Computed values

tetragonal AlFO$_{3}$Ti (No. 84) was studied in r2SCAN, where its density equals 3.98 g cm⁻³, its ΔE vs. competing phases equals 62 meV atom⁻¹ and its atomization energy per atom equals 6.33 eV atom⁻¹. LaNi2Zn3 (Amm2) was studied in r2SCAN, where its cell volume per atom equals 16.2 Å3/atom. Within r²SCAN+U, triclinic Ca$_{4}$Co$_{3}$NiO$_{24}$Si$_{8}$ (No. 1) is found to have a cell volume per atom of 11.1 Å3/atom. Within r2SCAN, monoclinic AlCuN$_{4}$SiZr (No. 7) is found to have a cell volume per atom of 11.4 Å3/atom.